Calculated properties

crystal & system & theory & remark & isotropic hyperfine parameter a(⁶⁹Ga) [MHz] & dipolar hyperfine coupling T(⁶⁹Ga) (A∥ = A_iso + 2T) [MHz] \\
\hline
α-GaN & substitutional Sn on the Ga site next to substitutional Fe on the Ga site, charge 0, spin 2, about Cs symmetry, nucleus: Ga with 4 N at 1.91 to 1.98 Å, 3.27 Å from the atom with the most spin, mean of 2 alike & PBEsol on HSE06 geometries & the isotropic part lacks core polarization & 8.07 & 0.75 \\